Simulation summary

At the LDA level, the (10-10) face of hexagonal manganese selenide (MnSe) (space group P63/mmc) (13.1 Å film) (remark: not the ground state) shows a magnetic moment of 1.9 μ_B/atom. At the r2SCAN level, the (110) face of cubic neodymium hexaboride (NdB6) (space group Pm-3m) (8.7 Å film) shows a magnetic moment of 0.5 μ_B/atom. According to LDA, orthorhombic PtCo3 (space group Cmmm) has a magnetic moment of 1.3 μ_B/atom. At the PBEsol level, the (010) orthorhombic Zr4CrN5 surface (space group Immm) (6.8 Å film) shows a magnetic moment of 0.3 μ_B/atom.